Computed values

Formula & System & Method & Remark & E$_{a}$ from the adsorbed state [eV] & Saddle-point energy relative to the isolated reactants [eV] \\
\hline
α-cristobalite SiO2(101) with 4.9 Si-H per nm² & reaction aniline → NHPh* + H* (by N-H scission, opening one of the surface's Si-O bonds), 1.63 nm² cell & ωB97M-V//r²SCAN+rVV10 & r2SCAN+rVV10 missed its lab check on barriers & 2.04 & 1.53 \\